Simulation summary

At the r2SCAN level, RhRuTiSc (P4mm, No. 99) shows an electric field gradient V_zz at Rh of -3.19 ×10²¹ V/m² and an asymmetry parameter of the electric field gradient at Rh of 0.00.
At the r²SCAN+U level, UIn₂SrBr₈ (P1̄, No. 2) shows an electric field gradient V_zz at Sr of 4.55 ×10²¹ V/m², an asymmetry parameter of the electric field gradient at Sr of 0.91, an absolute value of the nuclear quadrupole coupling constant of strontium of 33.5 MHz, a position of the highest-frequency peak in the strontium NQR spectrum of 5.20 MHz, an electric field gradient V_zz at In of 7.23 ×10²¹ V/m² and an asymmetry parameter of the electric field gradient at In of 0.71.
According to r²SCAN+rVV10, Ba3YSe4 (Cmmm) has an electric field gradient V_zz at Y of -1.81 ×10²¹ V/m² and an asymmetry parameter of the electric field gradient at Y of 0.87.
At the r²SCAN+rVV10 level, C18H24N2O10S2 (P-1) shows an electric field gradient V_zz at N of 2.50 ×10²¹ V/m², an asymmetry parameter of the electric field gradient at N of 0.12, an absolute value of the nuclear quadrupole coupling constant of nitrogen of 1.24 MHz, a position of the highest-frequency peak in the nitrogen NQR spectrum of 0.964 MHz, an electric field gradient V_zz at S of -0.67 ×10²¹ V/m² and an asymmetry parameter of the electric field gradient at S of 0.62.
According to r²SCAN+rVV10, C₇H₁₆N₂O₉ (P2₁2₁2, No. 18) has an electric field gradient V_zz at N of 2.43 ×10²¹ V/m², an asymmetry parameter of the electric field gradient at N of 0.24, an absolute value of the nuclear quadrupole coupling constant of nitrogen of 1.20 MHz and a position of the highest-frequency peak in the nitrogen NQR spectrum of 0.973 MHz.
According to r2SCAN, RhFeHf₂ (P4/mmm, No. 123) has an electric field gradient V_zz at Rh of 4.37 ×10²¹ V/m² and an asymmetry parameter of the electric field gradient at Rh of 0.00.
At the r2SCAN level, NiLa₂Si (Amm2, No. 38) shows an electric field gradient V_zz at Ni of 5.48 ×10²¹ V/m², an asymmetry parameter of the electric field gradient at Ni of 0.86, an absolute value of the nuclear quadrupole coupling constant of nickel of 21.4 MHz, a position of the highest-frequency peak in the nickel NQR spectrum of 12.0 MHz, an electric field gradient V_zz at Si of -0.86 ×10²¹ V/m² and an asymmetry parameter of the electric field gradient at Si of 0.17.
According to r²SCAN+rVV10, CdLaCsS₃ (Cmcm, No. 63) has an electric field gradient V_zz at Cs of 3.58 ×10²¹ V/m², an asymmetry parameter of the electric field gradient at Cs of 0.33, an absolute value of the nuclear quadrupole coupling constant of cesium of 0.297 MHz, a position of the highest-frequency peak in the cesium NQR spectrum of 0.063 MHz, an electric field gradient V_zz at La of -6.12 ×10²¹ V/m² and an asymmetry parameter of the electric field gradient at La of 0.78.
According to r2SCAN, Na8TiAs4 (Fd-3m) has an electric field gradient V_zz at Ti of 0.00 ×10²¹ V/m², an electric field gradient V_zz at As of -3.61 ×10²¹ V/m², an asymmetry parameter of the electric field gradient at As of 0.00, an absolute value of the nuclear quadrupole coupling constant of arsenic of 27.1 MHz and a position of the highest-frequency peak in the arsenic NQR spectrum of 13.6 MHz.
According to r2SCAN, RhMn₃ (I4/mmm, No. 139) has an electric field gradient V_zz at Rh of 1.36 ×10²¹ V/m² and an asymmetry parameter of the electric field gradient at Rh of 0.99.
At the r2SCAN level, Rh₄ScLa₂P₃ (P4̄m2, No. 115) shows an electric field gradient V_zz at La of 5.58 ×10²¹ V/m², an asymmetry parameter of the electric field gradient at La of 0.18, an absolute value of the nuclear quadrupole coupling constant of lanthanum of 27.8 MHz, a position of the highest-frequency peak in the lanthanum NQR spectrum of 5.93 MHz, an electric field gradient V_zz at Sc of 2.04 ×10²¹ V/m² and an asymmetry parameter of the electric field gradient at Sc of 0.00.
According to r2SCAN, Zn₃CuRu (Cmcm, No. 63) has an electric field gradient V_zz at Cu of 1.70 ×10²¹ V/m², an asymmetry parameter of the electric field gradient at Cu of 0.09, an absolute value of the nuclear quadrupole coupling constant of copper of 9.06 MHz and a position of the highest-frequency peak in the copper NQR spectrum of 4.54 MHz.